Calculated properties

We ran GGA-PBEsol on Ca3Ta2Nb4O12 (Pmm2) and found that its theoretical density is 6.69 g/cm³ and its energy above the lowest-energy combination of other phases is -2 meV per atom.